r²SCAN predicts that a dilute solid solution of manganese in PdIn in Pm-3m (remark: it replaces In; with a chemical potential of -0.49 eV for the replaced atom) has a heat of solution from its element of -0.47 eV.
r²SCAN gives a dilute solid solution of arsenic in C11b tungsten silicide (remark: it replaces Si; with a chemical potential of -0.46 eV for the replaced atom) a heat of solution from its element of 0.84 eV.
r²SCAN predicts that a dilute solid solution of copper in Nb3Se4 in P6_3/m (remark: it replaces Nb; with a chemical potential of -0.83 eV for the replaced atom) has a heat of solution from its element of 1.04 eV.
r²SCAN predicts that a dilute solid solution of cobalt in Hf3Al3C5 in P6_3/mmc (remark: it replaces Al; with a chemical potential of -0.42 eV for the replaced atom) has a heat of solution from its element of 1.23 eV.
r²SCAN predicts that a dilute solid solution of scandium in nickel monosilicide in Pmmn (remark: it replaces Si; with a chemical potential of -0.16 eV for the replaced atom) has a heat of solution from its element of 0.06 eV.
r²SCAN gives a dilute solid solution of vanadium in ZrCu4Ag in F-43m (remark: it replaces Ag; with a chemical potential of -0.14 eV for the replaced atom) a heat of solution from its element of 0.18 eV.
r²SCAN predicts that a dilute solid solution of chromium in CuAu-I-type platinum manganese (remark: it replaces Mn; with a chemical potential of -1.23 eV for the replaced atom) has a heat of solution from its element of -0.92 eV.
r²SCAN predicts that a dilute solid solution of sulfur in Ta3Al2C in P4_132 (remark: it replaces C; with a chemical potential of -1.62 eV for the replaced atom) has a heat of solution from its element of -0.82 eV.